Simulation summary

1. amorphous form of HfF₄, reaction Hf(py)* + 4 F* → Hf vacancy + HfF4(py)(g) (py = pyridine) at a top Hf atom (originally bonded to 6 F), simulation cell with a 1.39 nm² cross-section parallel to the surface: ωB97M-V//r2SCAN+rVV10 (remark: not checked against measurements; one site of one small amorphous model) desorption energy of the etch product 3.71 eV
2. InF3(01-12), reaction In(C2H5)3* → In vacancy + In(C2H5)3(g) at a top In atom (originally bonded to 6 F), 1.17 nm² cell: rev-vdW-DF2//r2SCAN+rVV10 (remark: not checked against measurements; a ligand is more a radical than an anion; a state may be metastable; electrons also move or pair; its electronic state is in doubt) desorption energy of the etch product 1.03 eV
3. surface-chlorinated monoclinic HfO₂(1̄11) (Cl coverage: 9.2 atoms/nm²), reaction Hf(DME)* + 4 Cl* → Hf vacancy + HfCl4(DME)(g) (DME = 1,2-dimethoxyethane) at a top Hf atom (originally bonded to 4 O and 3 Cl), simulation cell with a 1.31 nm² cross-section parallel to the surface: rev-vdW-DF2//r2SCAN+rVV10 (remark: not checked against measurements; includes the strain of a crowded layer; may include a rearrangement of the surface) desorption energy of the etch product 1.34 eV
4. ZrF₄ (β polymorph), (1̄11) surface, reaction Zr(hfac)2* + 2 F* → Zr vacancy + ZrF2(hfac)2(g) at a top Zr atom (originally bonded to 6 F), simulation cell with a 1.80 nm² cross-section parallel to the surface: rev-vdW-DF2//r2SCAN+rVV10 (remark: not checked against measurements) desorption energy of the etch product 1.61 eV
5. MgCl₂ surface with (101̄4) orientation, reaction Mg(THF)* + 2 Cl* → Mg vacancy + MgCl2(THF)(g) at a top Mg atom (originally bonded to 5 Cl), simulation cell with a 1.56 nm² cross-section parallel to the surface: rev-vdW-DF2//r2SCAN+rVV10 (remark: not checked against measurements) desorption energy of the etch product 2.91 eV
6. fluorinated wurtzite ZnO(10-10), with 11.9 F per nm², reaction Zn(NMe3)2* + 2 F* → Zn vacancy + ZnF2(NMe3)2(g) at a top Zn atom (originally bonded to 4 F and 1 O), 1.34 nm² cell: rev-vdW-DF2//r2SCAN+rVV10 (remark: not checked against measurements; a state may be metastable; the surface is metastable, as it has a lower form) desorption energy of the etch product 2.42 eV
7. ZrF₄ (β polymorph), (100) surface, reaction ZrCl3* + F* → Zr vacancy + ZrFCl3(g) at a top Zr atom (originally bonded to 6 F), simulation cell with a 1.54 nm² cross-section parallel to the surface: RPBE//r2SCAN+rVV10 (remark: not checked against measurements; a state may be metastable) desorption energy of the etch product -0.41 eV
8. fluorinated β-phase Ga₂O₃(010) with 11.6 F per square nanometre, reaction Ga(acnac)* + 2 F* → Ga vacancy + GaF2(acnac)(g) (acnac = 4-iminopent-2-en-2-olate) at a top Ga atom (originally bonded to 3 F and 2 O), simulation cell with a 1.37 nm² cross-section parallel to the surface: ωB97M-V//r2SCAN+rVV10 (remark: not checked against measurements; the surface is metastable, as it has a lower form) desorption energy of the etch product 5.14 eV